Computed values

1. K6Pb2O5 (space group P-1): r2SCAN electron density-of-states effective mass 1.5 mₑ, 300 K effective density of conduction-band states NC 4.8e+19 per cm³, energy difference between the first and second conduction bands 0.30 eV, hole effective mass 10 mₑ, hole density-of-states effective mass 8.4 mₑ, effective density of states at the valence band edge at 300 K 6.1e+20 per cm³
2. LaGeBO5 (space group P3_1, No. 144): r2SCAN electron density-of-states effective mass 0.65 mₑ, 300 K effective density of conduction-band states NC 1.3e+19 per cm³, energy difference between the first and second conduction bands 0.28 eV, hole effective mass 2.7 mₑ, hole density-of-states effective mass 10 mₑ, effective density of states at the valence band edge at 300 K 8.5e+20 per cm³
3. K3TiS3 (space group C2/m, No. 12): r²SCAN+rVV10 electron density-of-states effective mass 1.6 mₑ, 300 K effective density of conduction-band states NC 5.3e+19 per cm³, energy difference between the first and second conduction bands 0.00 eV, hole effective mass 6.9 mₑ, hole density-of-states effective mass 8.1 mₑ, effective density of states at the valence band edge at 300 K 5.8e+20 per cm³
4. Na3Y3HfS8 (space group R-3m): r2SCAN electron density-of-states effective mass 0.74 mₑ, 300 K effective density of conduction-band states NC 1.6e+19 per cm³, energy difference between the first and second conduction bands 0.17 eV, hole effective mass 1.0 mₑ, hole density-of-states effective mass 2.4 mₑ, effective density of states at the valence band edge at 300 K 9.3e+19 per cm³
5. Li2SrPaCl8 (space group Cmmm, No. 65): r²SCAN+rVV10 electron density-of-states effective mass 5.3 mₑ, 300 K effective density of conduction-band states NC 3.1e+20 per cm³, energy separation to the next conduction band of the same spin 0.04 eV, separation between the spin-up and spin-down conduction band minima 0.42 eV, hole density-of-states effective mass 20 mₑ, effective density of states at the valence band edge at 300 K 2.3e+21 per cm³
6. NaTeO2Br (space group P2_1/m, No. 11): r2SCAN electron density-of-states effective mass 4.5 mₑ, 300 K effective density of conduction-band states NC 2.4e+20 per cm³, energy difference between the first and second conduction bands 0.48 eV, hole effective mass 1.2 mₑ, hole density-of-states effective mass 1.3 mₑ, effective density of states at the valence band edge at 300 K 3.6e+19 per cm³
7. CuFe2(AsO4)2(OH)2 (space group P-1, No. 2): r²SCAN+U electron density-of-states effective mass 18 mₑ, 300 K effective density of conduction-band states NC 1.9e+21 per cm³, energy separation to the next conduction band of the same spin 0.37 eV, hole effective mass 24 mₑ, hole density-of-states effective mass 15 mₑ, effective density of states at the valence band edge at 300 K 1.5e+21 per cm³
8. Y2O2Te (space group I4/mmm, No. 139): r2SCAN electron density-of-states effective mass 3.6 mₑ, 300 K effective density of conduction-band states NC 1.7e+20 per cm³, energy difference between the first and second conduction bands 1.38 eV, hole effective mass 0.46 mₑ, hole density-of-states effective mass 2.9 mₑ, effective density of states at the valence band edge at 300 K 1.2e+20 per cm³
9. Cs2Pa(BO3)2 (space group R-3m, No. 166): r2SCAN electron density-of-states effective mass 2.1 mₑ, 300 K effective density of conduction-band states NC 7.7e+19 per cm³, energy separation to the next conduction band of the same spin 0.20 eV, hole density-of-states effective mass 19 mₑ, effective density of states at the valence band edge at 300 K 2e+21 per cm³
10. CePO4 (space group P2_1/c, No. 14): r²SCAN+U electron density-of-states effective mass 11 mₑ, 300 K effective density of conduction-band states NC 8.7e+20 per cm³, energy separation to the next conduction band of the same spin 0.00 eV, separation between the spin-up and spin-down conduction band minima 0.87 eV, hole density-of-states effective mass 38 mₑ, effective density of states at the valence band edge at 300 K 5.8e+21 per cm³
11. RbTl2BiBr6 (space group R3, No. 146): r²SCAN+rVV10 electron density-of-states effective mass 1.8 mₑ, 300 K effective density of conduction-band states NC 6e+19 per cm³, energy difference between the first and second conduction bands 0.35 eV, hole effective mass 4.2 mₑ, hole density-of-states effective mass 5.1 mₑ, effective density of states at the valence band edge at 300 K 2.9e+20 per cm³
12. SrAg3Ti4O12 (space group Im-3, No. 204): r2SCAN electron density-of-states effective mass 4.6 mₑ, 300 K effective density of conduction-band states NC 2.5e+20 per cm³, energy separation to the next conduction band of the same spin 0.05 eV, hole effective mass 2.5 mₑ, hole density-of-states effective mass 6.2 mₑ, effective density of states at the valence band edge at 300 K 3.8e+20 per cm³
13. Ag3TeSe3Cl (space group R3m, No. 160): r²SCAN+rVV10 electron density-of-states effective mass 0.86 mₑ, 300 K effective density of conduction-band states NC 2e+19 per cm³, energy difference between the first and second conduction bands 0.13 eV, hole effective mass 0.77 mₑ, hole density-of-states effective mass 0.72 mₑ, effective density of states at the valence band edge at 300 K 1.5e+19 per cm³
14. Sr3Hf2VO9 (space group C2/m): r²SCAN+U electron density-of-states effective mass 2.6 mₑ, 300 K effective density of conduction-band states NC 1e+20 per cm³, energy separation to the next conduction band of the same spin 0.07 eV, hole effective mass 5.1 mₑ, hole density-of-states effective mass 6.2 mₑ, effective density of states at the valence band edge at 300 K 3.9e+20 per cm³
15. RbCrP2Se3S4 (space group C2, No. 5): r²SCAN+rVV10 electron density-of-states effective mass 6.3 mₑ, 300 K effective density of conduction-band states NC 3.9e+20 per cm³, energy separation to the next conduction band of the same spin 0.00 eV, hole effective mass 3.1 mₑ, hole density-of-states effective mass 4.7 mₑ, effective density of states at the valence band edge at 300 K 2.6e+20 per cm³
16. HgTe (space group P3221): r²SCAN+rVV10 electron density-of-states effective mass 0.39 mₑ, 300 K effective density of conduction-band states NC 6.2e+18 per cm³, energy difference between the first and second conduction bands 0.88 eV, hole effective mass 0.73 mₑ, hole density-of-states effective mass 0.76 mₑ, effective density of states at the valence band edge at 300 K 1.7e+19 per cm³ [experiment: HgTe (F-43m): hole mass = 0.5 m_e]